Computed values

Task: estimate the HISS result for Cl occupying the oxygen site in underdense a-InGaZnO4 (ρ = 4.75 g cm⁻³) (first shell of the O site before the defect is introduced: Ga at 1.83 Å, Zn at 2.00 Å, In at 2.06 Å) (remark: a learned potential made the glass; not checked against measurements; one site in one model).
Answer: reaction energy for filling the oxygen vacancy with ½Cl2 (charge state 0 → +1, Fermi level at the CBM, negative if favorable) -2.00 eV and reaction energy for filling the oxygen vacancy with ½Cl2 (charge state +2 → +1, Fermi level at the CBM, negative if favorable) -3.26 eV